Computed values

| compound | symmetry | system | functional | remark | result |
|---|---|---|---|---|---|
| Pt | Fm-3m | - | PBE | doubtful | near-Fermi-level density of states (DOS, window half-width ≈ 0.4 eV) 1.560 states/eV per atom |
| BaMn2P2 | I4/mmm | Se_P, 1 in 10 | PBEsol | - | energy of substitution 0.35 eV |
| LaIrP (110) surface | I4_1md | 5.8 Å film | PBE | doubtful: it includes the strain energy of another functional's geometry | surface energy σ 1.03 J m⁻² |
| Ta6In5 | P63/mmc | neutral In vacancy (next to 2 In and 6 Ta), 44-atom cell, Ta-rich | PBE | - | E_f 2.17 eV |